Computed values

We ran DFT-PBE on the (110) FeAl surface (#221) (thickness t = 10.2 Å) and found that its work function is 4.56 eV.
When GeSc2TiO6 (R3) is calculated with DFT (LDA), the static dielectric constant is 38.3.
When Ti2HfCN2 (P-3m1) is calculated with WC (remark: doubtful: it includes the strain energy of another functional's geometry), the formation energy is -1.77 eV per atom.
We ran DFT-r2SCAN on a neutral Si antisite on the Ti site (next to 3 Ge and 7 Si) in ordered TiGe0.5Si1.5 (#5) (36-atom supercell) and found that its density of states within about 0.4 eV of the Fermi level is 0.378 states/eV per atom.